Cd4SnGeO8 in C2/m / r2SCAN+D3(BJ) (remark: doubtful) / static relative permittivity: 12.2
CuRb₂KO₂ in I4/mmm / PBEsol / lowest optical phonon frequency at Γ (imaginary shown as negative): 58.95 cm-1
cubic dicalcium stannide / PET-OMat-S (machine-learned potential) / cell volume per atom: 36.1 Å³/atom
AsSeCl in P3m1, ε_biax = +3% in the (0001) plane / HSE06+D3 / calculated minimum direct band gap: 1.727 eV / ΔE vs. the undeformed cell: 13.74 meV/atom / mean in-plane stress σ∥ (positive = tensile): 2.950 GPa
K₃O₄F in I4/mmm / HSE06 / cell volume per atom: 17.7 Å³/atom
InGa2Al2N5 in Cm / evGW@r2SCAN / calculated minimum direct band gap: 3.172 eV
LuCaS₂ in P6₃/mmc / HSE06 (remark: doubtful: it includes the strain energy of another functional's geometry) / formation energy: -2.10 eV atom⁻¹
Pd2AuZn3 in P4/mmm / PBEsol / lowest optical phonon frequency at Γ (imaginary shown as negative): 61.93 cm-1
TaCu5 in Cmmm / r2SCAN / density ρ: 10.85 g/cm3 / mean NN distance: 2.508 Å / cell parameter a: 3.947 Å / unit cell dimension b: 11.06 Å / cell parameter along the c axis: 3.495 Å / ⟨dNN⟩ (Cu site, 12-fold coordination): 2.622 Å
SnBa₂F₆ in Immm / PBEsol / bulk modulus: 67 GPa
PtMnF₆ in R-3 / LDA / magnetic moment per atom: 0.00 μB per atom
SnSrK₂Te₄ in I-42m / r2SCAN / formation energy: -1.12 eV atom⁻¹
ordered Ba₀.₇₅Ca₀.₂₅S in P4/mmm, in the Ba₃CaSe₄ lattice / HSE06 / calculated energy band gap: 3.23 eV
Ni₂Cr in Immm, in the MoNi₂ lattice / PBEsol / electronic DOS in a window of about ±0.2 eV centered on the Fermi energy: 1.075 states/eV per atom / average vF: 2.494 10⁵ m/s
CuLu₃O₆ in P-1, +1% [100] uniaxial strain / PBEsol / cell volume per atom: 12.1 Å³/atom
HfSn3S6Se2 in R-3m / PET-MAD-S 1.6 (machine-learned potential) / elastic tensor component C44: 24.94 GPa / isotropic Poisson ratio (VRH): 0.249 / polycrystalline P-wave velocity: 3.949 km/s / speed of sound (shear waves, polycrystal): 2.282 km/s / ΘD (elastic): 259.9 K
AgBa₂KBr₆ in R3 / PBEsol / lowest optical phonon frequency at Γ (imaginary shown as negative): 36.54 cm-1 / average electronic part of the relative permittivity: 3.264 / orientationally averaged refractive index in the long-wavelength limit: 1.806 / birefringence (ne − no): -0.018
Ag2ZnSiTe4 in I-42m / BLYP (remark: doubtful: it includes the strain energy of another functional's geometry) / formation energy: -0.13 eV atom⁻¹
In2SnBi2 in C2/m, +0.5% biaxial strain in the (100) plane / HSE06 / cell volume per atom: 29.5 Å³/atom
NiVSrAs₂ in I-4m2 / PBEsol / lowest optical phonon frequency at Γ (imaginary shown as negative): 99.65 cm-1
ordered Ba₀.₅Sr₀.₅CuGa in P-3m1 / MACE-MPA-0 (machine-learned potential) (remark: without LO-TO splitting) / maximum zone-center phonon frequency (no LO-TO splitting): 154 cm-1
InHgTlCl₆ in P312 / PET-MAD-S 1.6 (machine-learned potential) / formation energy: -1.16 eV atom⁻¹
Li2AlIrO4 in P2/m / r2SCAN (remark: doubtful) / orientationally averaged effective hole mass (harmonic average): 2.315 mₑ
Y2RuZn in P4/mmm / HSE06 / cell volume per atom: 21.3 Å³/atom